LiSrP [P-6m2] (+1.2% biaxial strain in the (11-20) plane) was studied in PBEsol, where its strain energy equals 2.030 meV atom⁻¹ and its mean in-plane stress (negative in compression) equals 1.214 GPa. rhombohedral Zn<sub>4</sub>SeTe<sub>3</sub> [R3m, rhombohedral] was studied in PBEsol+D3(BJ)+U, where its volume per atom equals 25.0 Å³ per atom. Within r²SCAN, tetragonal CoPt<sub>8</sub> [I4/mmm, tetragonal] ((001) in-plane biaxial strain of +1.5%, no out-of-plane cell relaxation) is found to have a density of states N(E) averaged over approximately E<sub>F</sub> ± 0.2 eV of 1.060 states/eV per atom, a near-E<sub>F</sub> spin polarization of -16.85 %, a maximum site-projected spin moment of 2.370 μB, a strain energy of 11.05 meV atom⁻¹ and a mean in-plane stress (negative in compression) of 7.552 GPa. orthorhombic CrNb<sub>2</sub>CN<sub>2</sub> [Immm, orthorhombic] ((010) in-plane biaxial strain of +3%, no out-of-plane cell relaxation) was studied in PBEsol+DMFT, where its computed energy band gap equals 0.00 eV. rutile germania [P4<sub>2</sub>/mnm, tetragonal] was studied in revM11, where its computed smallest direct gap equals 9.679 eV. Experiment gives it an optical gap of 5.35 eV (rutile, direct-allowed transition). Within PET-MAD-S 1.6 (machine-learned potential), Y2ScGaN4 [Pmmm] (on the lattice of Y2ScInN4) (remark: without LO-TO splitting) is found to have a top zone-centre optical mode of 605 cm⁻¹. rhombohedral Pb<sub>3</sub>CdSnS<sub>5</sub> [R3m, rhombohedral] (+1% axial strain in the [0001] direction) was studied in r²SCAN, where its lowest zone-center optical phonon frequency (negative if imaginary) equals 26.22 cm⁻¹. rhombohedral Ca<sub>2</sub>Rh<sub>3</sub>Zn [R-3m, rhombohedral] was studied in PBEsol (remark: without LO-TO splitting), where its top zone-centre optical mode equals 266 cm⁻¹. monoclinic Ba<sub>2</sub>O<sub>8</sub>I<sub>3</sub>Br [C2, monoclinic] was studied in SOGGA, where its hole effective mass m<sub>h</sub>* harmonically averaged over directions equals 1.322 m₀. BaSrScNbO6 [Cm] (-0.5% biaxial strain in the (001) plane) was studied in RS-DDH, where its computed smallest direct gap equals 4.894 eV. Within PET-OMAD-S (machine-learned potential), orthorhombic Pb<sub>3</sub>ZnSe<sub>2</sub>Te<sub>2</sub> [Amm2, orthorhombic] is found to have a ΔE<sub>f</sub> of -0.39 eV per atom. rhombohedral RaSrBr<sub>4</sub> [R-3m, rhombohedral] was studied in r²SCAN, where its static relative permittivity equals 8.1. Within PBEsol, orthorhombic SiGe [Imm2, orthorhombic] (0.5 GPa) is found to have a volume per atom of 22.3 Å³ per atom. Within LDA, tetragonal Zr<sub>2</sub>MoIn [P4/mmm, tetragonal] is found to have a ΔE<sub>f</sub> of -0.28 eV per atom. triclinic In<sub>2</sub>Br<sub>5</sub>Cl [P1, triclinic] was studied in r2SCAN+D3(BJ), where its highest zone-center phonon frequency of the computed cell equals 249.4 cm⁻¹ and its mixing energy relative to InCl<sub>3</sub> and InBr<sub>3</sub> in the C2/m structure equals 1.534 meV atom⁻¹. rhombohedral Rb<sub>2</sub>ScInBr<sub>6</sub> [R-3, rhombohedral] was studied in r²SCAN (remark: doubtful), where its electron effective mass equals 1.20 m₀. rhombohedral barium hexafluoroiridate(IV) [R-3m, rhombohedral] (+1.5% equibiaxial strain in (11-20)) was studied in SevenNet-l3i5 (machine-learned potential) (remark: without LO-TO splitting), where its top zone-centre optical mode equals 572 cm⁻¹. Within PBEsol, orthorhombic SnGe<sub>4</sub> [Imma, orthorhombic] (+1.2% equibiaxial strain in (100)) is found to have a volume per atom of 25.5 Å³ per atom. monoclinic K<sub>2</sub>NiF<sub>2</sub>Br<sub>2</sub> [C2/m, monoclinic] was studied in PBEsol, where its Debye temperature Θ<sub>D</sub> from the average sound velocity equals 220.3 K. Within LDA, hexagonal SnPt<sub>3</sub>Ge<sub>2</sub> [P6/mmm, hexagonal] is found to have a computed energy band gap of 0.00 eV. tetragonal CdZn<sub>2</sub>STe<sub>2</sub> [I-4m2, tetragonal] was studied in LDA, where its computed energy band gap equals 0.55 eV. Within r²SCAN, tetragonal MgHgTe<sub>2</sub> [I-42d, tetragonal] (3 GPa) is found to have a unit cell dimension a of 6.351 Å, a lattice parameter c of 12.84 Å, a ρ of 6.158 g/cm3, a ⟨d<sub>NN</sub>⟩ of 2.744 Å, a minimum distance from Hg to its nearest neighbors of 2.792 Å and a longest Hg–X distance (X = first-shell neighbor) of 2.792 Å. tetragonal B<sub>2</sub>PAs [I-42d, tetragonal] (-3% axial strain in the [110] direction) was studied in PBEsol (remark: without LO-TO splitting), where its top zone-centre optical mode equals 811 cm⁻¹. orthorhombic Ga<sub>2</sub>B<sub>4</sub>N<sub>3</sub>P<sub>3</sub> [C222, orthorhombic] was studied in HSE06 (remark: doubtful: it includes the strain energy of another functional's geometry), where its ΔE<sub>f</sub> equals -0.25 eV per atom.